DFT results

Formula, Space group, System, Functional, Result
tetragonal RbNaS, No. 129, -1% uniaxial strain along [001], PBEsol, total energy per atom referenced to zero strain 0.240 meV atom⁻¹; stress along the uniaxial loading direction (positive for tension) -0.245 GPa
Mg2NbPd3, P4/mmm, +1% biaxial strain in the (100) plane, MACE-MPA-0 (machine-learned potential), lowest q = 0 optical phonon frequency ν_opt (minus sign if imaginary) 71.08 cm^-1